| Formula | Space group | System | Functional | Remark | Result |
|---|---|---|---|---|---|
| product complex of the gas-phase abstraction Cu(iPr-amd) + O → Cu(CH3CH(CH3)NC(CH2)NCH(CH3)CH3) + OH | - | triplet; iPr-amd: N,N'-diisopropylacetamidinate | PW6B95-D3(BJ)//ωB97X-D3(BJ) | not checked against measurements | 298 K enthalpy referenced to the isolated reactants -314.2 kJ mol⁻¹ |
| the reaction Ir(C2H4)(Cp)* → Ir(C2H4)* + (Cp)* on Ir(100) | - | - | harmonic transition-state theory on optB88-vdW//rev-vdW-DF2 | the same calculation in rev-vdW-DF2 missed its lab check on barriers; an adsorbate's ring lies on the surface, and has nearly left its metal | log10(k1/s⁻¹), forward step, T = 200 °C 6.4; log10(k1/s⁻¹), forward step, T = 300 °C 7.5; log10(k1/s⁻¹), forward step, T = 400 °C 8.3 |
| CHCHO adsorbate on Rh(100) | - | - | rev-vdW-DF2 | this method missed its lab check | E_f [CH₄(g)/H₂O(g)/H₂(g) reference] 1.76 eV |
| surface reaction Cu(CH₃CH(CH₂)CH₃)(ad) → Cu(ad) + CH₃CH(CH₂)CH₃(ad) on Al/Cu-terminated η2-CuAl (001) in the b < c < a axis convention | - | - | optB88-vdW//rev-vdW-DF2 | the same calculation in rev-vdW-DF2 missed its lab check | activation energy (Ea) relative to the adsorbed reactant state 0.62 eV |
| cassiterite (SnO₂) | - | (Zn_{Sn}–V_{O}) defect complex, charge +1, spin 1/2, about Cs symmetry, nucleus: Sn with 6 O at 2.04 to 2.08 Å, 4.77 Å from the atom with the most spin, mean of 2 alike | hybrid DFT (HSE06) | the isotropic part lacks core polarization | principal ¹¹⁹Sn hyperfine coupling constant of smallest magnitude 10.7 MHz; intermediate-magnitude principal component of the tin-119 hyperfine interaction 14.2 MHz; largest-magnitude principal value of the ¹¹⁹Sn hyperfine tensor 14.3 MHz |
| a-InGaZnO (In:Ga:Zn = 1:4:1) | - | In atom (bonded to 5 O; to 6 O without the defect; 2.68 Å from the defect) at interstitial H (charge -1; as H on metal; nearest metals In at 1.7 Å, Ga at 2.6 Å, In at 2.7 Å, Ga at 2.8 Å and Zn at 2.8 Å) | LAK on r²SCAN geometries | such values missed their lab check, which had only other elements; a learned potential made the glass; usually not the lowest form at this charge | ¹¹⁵In quadrupolar coupling constant C_Q -113 MHz |
| zinc-blende SiGe | - | Hg_{Si} defect, an ordered alloy, charge -1, spin 1/2, about Cs symmetry, nucleus: Si with 4 Ge at 2.40 Å, 5.97 Å from the atom with the most spin, mean of 2 alike | PBEsol on HSE06 geometries | sensitive to the k-mesh; the isotropic part lacks core polarization | Fermi-contact hyperfine coupling a for silicon-29 -8.84 MHz; axial spin-dipolar term b of the ²⁹Si A-tensor (A∥ = a_iso + 2b) -2.04 MHz |
| transition state of the gas-phase oxidative addition TaHCp2 + HF → TaH2Cp2F | - | along the singlet reaction coordinate | ωB97X-D3(BJ) | - | magnitude of the imaginary wavenumber 589 cm^-1; sum of Hirshfeld charges on the atoms of the first reactant 0.10 e |
| Al₂O₃ on (001)-oriented Si | - | Al atom (bonded to 4 O at 1.72 to 1.90 Å; 3.2 Å from the defect's centre; 5.9 Å into the amorphous Al2O3 from the other interface) at an O vacancy (charge +2; 6.7 Å into the amorphous Al2O3 from the interface) in a stack | HSE06 ΔSCF | atoms' shifts narrowly missed their lab check; one small model of the interface; includes a wider rearrangement of the stack; atoms move off their sites; the frozen core made Al's shifts 12% off in test molecules | Al 2p CLS vs. mean BE inside defect-free a-Al₂O₃ 0.87 eV |
| 2H-AlN | - | (Ca_{Al}–Zr_{Al}) defect complex, charge +1, spin 1/2, about C1 symmetry, nucleus: Al with 4 N at 1.86 to 1.94 Å, 1.94 Å from the atom with the most spin | DD-PBE0 on HSE06 geometries | - | quadrupole coupling constant CQ(²⁷Al) 9.64 MHz; spin density integrated over the atom's Voronoi cell -0.001 electrons |
| (CH₃)₃CN ligand loss, Mo((CH₃)₃CN)2(N(CH₃)₂)2(ads) → Mo((CH₃)₃CN)(N(CH₃)₂)2(ads) + (CH₃)₃CN(ads), on Mo(321) with 7.8 O atoms/nm² preadsorbed | - | slab area 1.67 × 10⁻¹⁴ cm² per cell | r²SCAN+rVV10//rev-vdW-DF2 | the same calculation in rev-vdW-DF2 missed its lab check on clean surfaces' barriers | saddle-point energy with respect to the gaseous reactant -2.68 eV |
| Mn_5 on hydroxylated monoclinic HfO₂(1̄11), terminal OH density 2.3 nm⁻², bridging OH density 2.3 nm⁻² | - | - | r²SCAN+rVV10 | this method missed its lab check; reactions weren't searched for, so a lower one may exist | energy difference E(surface bonds broken) − E(lowest intact form) -0.95 eV |
| VSi₂ | P6₂22, #180 | V_Si–O complex, O coordinated by 1 Si and 2 V | DFT (r2SCAN) | not checked against measurements | Eb of interstitial O to the vacancy (no ZPE, Eb > 0 for attraction) 1.99 eV; vacancy trapping energy of interstitial oxygen with zero-point correction (positive when trapping is favorable) 2.02 eV |
| gaseous La(C2H12B2N)3(thf) (C2H12B2N has SMILES [BH3-][N+]([BH3-])(C)C) | - | from the crystal with space group Pca21, 8 formula units per primitive cell, hypothetical packing copied from the Nd analogue, an ordered model of a disordered crystal | rev-vdW-DF2 | - | total dipole moment μ_tot 4.50 D; ⟨La–O⟩ 2.582 Å; ⟨La–B⟩ 2.912 Å |
| interstitial H in amorphous In-Ga-Zn oxide (In:Ga:Zn = 10:1:1) | - | 177-atom sample no. 6 | r²SCAN + transition-state theory | a learned potential made the glass; the activation energy is too high, to judge by measurements | log10 of the defect diffusion coefficient in cm²/s for charge state +1 at 100 °C -17.2; log10 of the defect diffusion coefficient in cm²/s for charge state +1 at 200 °C -13.7 |
| W | Im3̄m, #229 | ordered substitutional alloy with Se occupying 1/16 of the W sites, W₁₅Se (Pm-3m), neutral cell, [100] uniaxial tension with lateral and shear stresses relaxed | DFT (PBEsol) | - | σ_true (tension, ε = 13.4%) 25.1 GPa; σ_true (tension, ε = 15%) 24.7 GPa; σ_true (tension, ε = 17.5%) 22.1 GPa |
| ZnGaInO₄ | P2/m, #10 | Re_{Ga} defect, Ga and Zn ordered in rows, charge +2, spin 1, about Cs symmetry, nucleus: Zn with 4 O at 1.93 to 2.07 Å, 3.29 Å from the atom with the most spin, mean of 2 alike | PBEsol on HSE06 geometries | - | ⁶⁷Zn quadrupolar coupling constant CQ 14.4 MHz; spin density integrated over the atom's Voronoi cell 0.008 electrons |
| Ag(C₃H₄N₂)(OH)(aq) + C₃H₃N₂⁻ = Ag(C₃H₃N₂)₂⁻ + H₂O | - | ligand, in any protonation state: pyrazole | r²SCAN-D4/SMD//B3LYP-D4 with no outer waters | the same calculation in ωB97M-V/SMD missed its lab check; the method's mean absolute error on like measurements is 10.1 log units | log stability constant (log₁₀ K) at 25 °C 10.3 |
| NbB2 | P6/mmm | Al migration by the vacancy mechanism, on Nb's site, paired with a vacancy of Nb | optB86b-vdW on r²SCAN geometries | not checked against measurements; activation energies built on it missed their lab check | Em in the (001) plane 5.10 eV; upper limit on the migration energy for diffusion in all three dimensions 8.02 eV; peak energy of the highest impurity–vacancy exchange step, measured from the most strongly bound impurity–vacancy pair 1.22 eV |
| clean GaAs(110) surface with an adsorbed Ru_3 cluster | - | putative global minimum, including any reaction with the surface | rev-vdW-DF2 | the same calculation in r2SCAN+rVV10 missed its lab check; an atom lies within the surface; it reacts with the surface, and a lower structure may well be missing | energy gain per atom on clustering of isolated adatoms (positive if clustering is favorable) 0.73 eV |
| gaseous OsI | - | name: osmium monoiodide | binary-encounter-Bethe (BEB) theory on G0W0 levels//ωB97X-D3(BJ) | not checked against measurements | Maxwell-averaged electron ionisation rate coefficient ⟨σv⟩ at Te = 2 eV 1.2e-15 m³/s; Maxwell-averaged electron ionisation rate coefficient ⟨σv⟩ at Te = 3 eV 7.1e-15 m³/s; Maxwell-averaged electron ionisation rate coefficient ⟨σv⟩ at Te = 5 eV 3.4e-14 m³/s; Maxwell-averaged electron ionisation rate coefficient ⟨σv⟩ at Te = 10 eV 1.3e-13 m³/s |
| Q³ α-cristobalite SiO₂(101) surface (4.9 SiOH nm⁻²) | - | band of the O-H stretch of OH bonded to Ga (2 modes per cell) at the reacting site before the step Ga-O-H* + HfCl4 → Ga-O-HfCl3* + HCl (earlier: GaMe3 binds at O-H and loses Me as CH4, then H2O replaces the grafted group's Me with OH, releasing CH4 (twice)), computational cell 1.6 nm² in area | r²SCAN+rVV10 | - | average length of the stretching bonds 0.961 Å; k∥ (Cartesian, interatomic, along the bond) 50.3 eV/Å² |
| amorphous-phase Zn₂SiO₄ | - | reaction Si-O + CH3OH → Si-OCH3 + H-O of one molecule with one Si-O bond, one site chosen for a low-lying TS, bond length 1.58 Å, attacked Si neighbors: 4 O, leaving O neighbors: 1 Si + 1 Zn, Si–O–Zn angle: 136° | r²SCAN+rVV10 | a learned potential made the glass; other bonds change too; counted from a lower form of the glass | ZPE correction to the energy of the reactant complex (relative to the isolated molecule and pristine glass) 0.11 eV |
| reaction AlH3(N(CH3)3)* → AlH2(N(CH3)3)* + H* on Al-terminated Al3Ti(110) precovered with 3.6 CH3CH(CH3)O per nm² | - | slab area 1.4 × 10⁻¹⁴ cm² per cell | rev-vdW-DF2 | this method missed its lab check on clean surfaces' barriers; the layer rearranges into a higher form than its reference, and a lower one may exist | activation energy (Ea) relative to the adsorbed reactant state 0.05 eV; saddle-point energy with respect to the gaseous reactant -0.74 eV; ΔΔE_TS (covered − clean, each vs. gas phase) 0.66 eV |